Computed values

Compound	Functional	Remark	Surface reaction energy ΔE, each adsorbate in its own cell [eV]
elementary step cyclo[CH₂CH₂CHCHCH₂CHCHCH]* → cyclo[CH₂CHCHCH₂CHCHCHCH]* + H* on the Cu(111) surface	RPBE//rev-vdW-DF2	not checked against measurements	0.90